Computed values

r²SCAN+rVV10 predicts that a neutral Si vacancy in ThCo9Si2 (I41/amd) (24-atom cell, from the pure elements) (remark: doubtful: it includes the strain energy of another functional's geometry) has an E_form of 2.62 eV. mBEEF gives a neutral vacancy on the vanadium sublattice (v_V) in AgVF₆ (#12) (32-atom host supercell, chemical potentials taken from the elemental phases) (remark: doubtful: it includes the strain energy of another functional's geometry) an E_form of 15.83 eV. r²SCAN+rVV10 gives a neutral At vacancy in GeBrAt (P3m1) (27-atom cell, from the pure elements) an E_form of 2.55 eV. r²SCAN+SOC gives a neutral Si vacancy (next to 1 Ir and 8 Ni) in IrNi3Si2 (Pmc21) (24-atom cell, from the pure elements) (remark: doubtful: it includes the strain energy of another functional's geometry) an E_form of 3.26 eV. BEEF-vdW gives a neutral vacancy on the Si sublattice (V_Si) in YOs₂Si₂ (#139) (25-atom host supercell, chemical potentials taken from the elemental phases) (remark: doubtful: it includes the strain energy of another functional's geometry) an E_form of 4.19 eV. HSE predicts that a neutral vacancy on the Rh sublattice (V_Rh) (site 3 of 3) in Rh₄Sn₅ (#69) (36-atom host supercell, Rh-rich regime) (remark: doubtful: it includes the strain energy of another functional's geometry) has an E_form of 1.76 eV. r²SCAN-L predicts that a neutral Si interstitial (Siᵢ) in SiP (#164) (36-atom host supercell, P-rich regime) (remark: doubtful: it includes the strain energy of another functional's geometry) has an E_form of 3.59 eV. r²SCAN gives a neutral vacancy on the As sublattice (V_As) (site 4 of 4) in InGa₆As₄Sb₃ (#1) (28-atom host supercell, chemical potentials taken from the elemental phases) (remark: doubtful) an E_form of 2.81 eV. GGA-PBEsol gives a neutral P-on-N antisite in In4NP2As (Amm2) (32-atom cell, from the pure elements) an E_form of -1.43 eV. r²SCAN+rVV10 predicts that a neutral vacancy on the Cu sublattice (V_Cu) (next to 4 Co, 6 Cu and 2 Ni) in Co₃NiCu₄ (#38) (32-atom host supercell, chemical potentials taken from the elemental phases) (remark: doubtful: it includes the strain energy of another functional's geometry) has an E_form of 1.46 eV. PET-OMat-S (machine-learned potential) gives a neutral N vacancy in TaVN (P3m1) (27-atom cell, from the pure elements) an E_form of 2.78 eV. r²SCAN predicts that a neutral vacancy on the Ca sublattice (V_Ca) in Cs₂CaSe₂ (#15) (30-atom host supercell, chemical potentials taken from the elemental phases) (remark: doubtful: it includes the strain energy of another functional's geometry) has an E_form of 6.07 eV. SCAN+rVV10 gives a neutral Zr-on-Hf antisite (Zr_Hf) (site 3 of 4) in ordered Hf₀.₈Zr₀.₂S₀.₂Se₁.₈ (#156) (45-atom host supercell, chemical potentials taken from the elemental phases) (remark: doubtful: it includes the strain energy of another functional's geometry) an E_form of -0.16 eV. r²SCAN+rVV10 gives a neutral vacancy on the Ni sublattice (V_Ni) (15-fold site) in Ni₂B (#62) (24-atom host supercell, Ni-rich regime) (remark: doubtful: it includes the strain energy of another functional's geometry) an E_form of 1.72 eV. HSE gives a neutral vacancy on the Cs sublattice (V_Cs) in Cs₂FeNiC₆N₆ (#225) (32-atom host supercell, chemical potentials taken from the elemental phases) (remark: doubtful: it includes the strain energy of another functional's geometry) an E_form of 4.38 eV. r²SCAN+D3(BJ)-ATM gives a neutral Ti interstitial (Tiᵢ) in Ti₃GaC (#65) (30-atom host supercell, chemical potentials taken from the elemental phases) an E_form of 2.38 eV.